Calculated properties

crystal, symmetry, case, theory, remark, result
(110) PtRh4Mg5 surface, #123, 6.6 Å thin film, DFT (r2SCAN), -, average distance from each atom to its closest neighbor 2.638 angstrom; vertical distance between the film's topmost and bottommost nuclei 4.598 angstrom; minimum nearest-neighbour distance 2.590 angstrom
(010) ordered Mg0.25Cd0.75S0.25Se0.75 surface, #8, 6.4 Å thin film, hybrid DFT (HSE06), -, average distance from each atom to its closest neighbor 2.527 angstrom; vertical distance between the film's topmost and bottommost nuclei 4.675 angstrom; minimum nearest-neighbour distance 2.375 angstrom
CrIr3, P63/mmc, "(0001) surface, 4.3 Å film", DFT (r2SCAN), -, average distance from each atom to its closest neighbor 2.617 angstrom; vertical distance between the film's topmost and bottommost nuclei 2.206 angstrom; minimum nearest-neighbour distance 2.615 angstrom
(110) Ni2Ti13 surface, #2, 8.3 Å thin film, DFT (r2SCAN), -, average distance from each atom to its closest neighbor 2.522 angstrom; vertical distance between the film's topmost and bottommost nuclei 7.546 angstrom; minimum nearest-neighbour distance 2.345 angstrom
(010) Mg2BN2Br surface, #15, 9.9 Å thin film, hybrid DFT (HSE06), -, average distance from each atom to its closest neighbor 1.760 angstrom; vertical distance between the film's topmost and bottommost nuclei 8.657 angstrom; minimum nearest-neighbour distance 1.329 angstrom
LaYbO3, Pnma, "(100) surface, 6.0 Å film", DFT (r2SCAN), -, average distance from each atom to its closest neighbor 2.180 angstrom; vertical distance between the film's topmost and bottommost nuclei 4.725 angstrom; minimum nearest-neighbour distance 2.113 angstrom
Zr4RuRh, P4/mmm, "(110) surface, 6.9 Å film", DFT (r2SCAN), -, average distance from each atom to its closest neighbor 2.732 angstrom; vertical distance between the film's topmost and bottommost nuclei 4.599 angstrom; minimum nearest-neighbour distance 2.701 angstrom
Cr5NiS8, P-1, "(100) surface, 10.1 Å film", DFT-PBEsol, not the ground state, average distance from each atom to its closest neighbor 2.258 angstrom; vertical distance between the film's topmost and bottommost nuclei 7.891 angstrom; minimum nearest-neighbour distance 2.138 angstrom
(010) CoLaC surface, #14, 12.5 Å thin film, DFT (r2SCAN), -, average distance from each atom to its closest neighbor 2.076 angstrom; vertical distance between the film's topmost and bottommost nuclei 11.40 angstrom; minimum nearest-neighbour distance 1.776 angstrom
ScInAl, P-6m2, "(11-20) surface, 13.9 Å film", DFT (r2SCAN), -, average distance from each atom to its closest neighbor 2.842 angstrom; vertical distance between the film's topmost and bottommost nuclei 12.21 angstrom; minimum nearest-neighbour distance 2.687 angstrom
(100) Ni2PtRu3 surface, #51, 7.4 Å thin film, DFT (r2SCAN), -, average distance from each atom to its closest neighbor 2.474 angstrom; vertical distance between the film's topmost and bottommost nuclei 5.854 angstrom; minimum nearest-neighbour distance 2.398 angstrom
(100) CuAg surface, #129, 8.5 Å thin film, DFT (r2SCAN), -, average distance from each atom to its closest neighbor 2.580 angstrom; vertical distance between the film's topmost and bottommost nuclei 7.138 angstrom; minimum nearest-neighbour distance 2.402 angstrom
(001) TaCa2Na3O6 surface, #70, 14.6 Å thin film, hybrid DFT (HSE06), -, average distance from each atom to its closest neighbor 2.141 angstrom; vertical distance between the film's topmost and bottommost nuclei 12.93 angstrom; minimum nearest-neighbour distance 1.950 angstrom
orthorhombic CaTiO3, Pnma, "(001) surface, 5.3 Å film", DFT (r2SCAN), -, average distance from each atom to its closest neighbor 1.939 angstrom; vertical distance between the film's topmost and bottommost nuclei 4.512 angstrom; minimum nearest-neighbour distance 1.773 angstrom
(100) ordered Ga0.6Al0.4P surface, #44, 3.9 Å thin film, hybrid DFT (HSE06), -, average distance from each atom to its closest neighbor 2.284 angstrom; vertical distance between the film's topmost and bottommost nuclei 2.300 angstrom; minimum nearest-neighbour distance 2.282 angstrom
(110) Ga2La3Ge4 surface, #12, 12.0 Å thin film, DFT (r2SCAN), -, average distance from each atom to its closest neighbor 2.712 angstrom; vertical distance between the film's topmost and bottommost nuclei 11.29 angstrom; minimum nearest-neighbour distance 2.494 angstrom
Al2O3 (aluminum(III) oxide), #15, "(010) surface plane, 5.7 Å thin film", hybrid DFT (HSE06), -, average distance from each atom to its closest neighbor 1.749 angstrom; vertical distance between the film's topmost and bottommost nuclei 4.456 angstrom; minimum nearest-neighbour distance 1.699 angstrom
(0001) W4Nb3 surface, #166, 12.9 Å thin film, DFT (r2SCAN), -, average distance from each atom to its closest neighbor 2.683 angstrom; vertical distance between the film's topmost and bottommost nuclei 11.73 angstrom; minimum nearest-neighbour distance 2.617 angstrom
(0001) AgIr2Mg6 surface, #164, 8.5 Å thin film, DFT (r2SCAN), -, average distance from each atom to its closest neighbor 2.696 angstrom; vertical distance between the film's topmost and bottommost nuclei 7.130 angstrom; minimum nearest-neighbour distance 2.604 angstrom
LaYFe2CGe2, Cm, "(010) surface, 8.0 Å film", DFT-PBEsol, -, average distance from each atom to its closest neighbor 2.159 angstrom; vertical distance between the film's topmost and bottommost nuclei 6.242 angstrom; minimum nearest-neighbour distance 1.736 angstrom
(10-10) Pd6SiSb2 surface, #189, 12.1 Å thin film, DFT (r2SCAN), -, average distance from each atom to its closest neighbor 2.530 angstrom; vertical distance between the film's topmost and bottommost nuclei 10.20 angstrom; minimum nearest-neighbour distance 2.394 angstrom
SnCuAuAg, -, "(010) slab, approximately 9 Å thick, indexed in the ordered unit cell, with Pd on the outermost Ag sites", DFT-PBEsol, -, average distance from each atom to its closest neighbor 2.699 angstrom; thickness between the outermost atoms 7.099 angstrom; separation between a replacement atom and the closest atom in the rest of the thin film 2.653 angstrom
ordered HfTaS1.5Se2.5, #6, "two-dimensional (2D) nanosheet, 2 layers thick", r²SCAN+D3(BJ), -, average distance from each atom to its closest neighbor 2.550 angstrom; thickness between the outermost atoms 9.497 angstrom; average interlayer distance d 6.136 angstrom
(110) ZnRhScMg surface, #216, 9.0 Å thin film, DFT (r2SCAN), -, average distance from each atom to its closest neighbor 2.645 angstrom; vertical distance between the film's topmost and bottommost nuclei 8.038 angstrom; minimum nearest-neighbour distance 2.580 angstrom